Calculated properties

## Zr2TiRuN4 [P21/m]
r²SCAN results
DOS within ~0.4 eV of EF: 0.246 states/eV per atom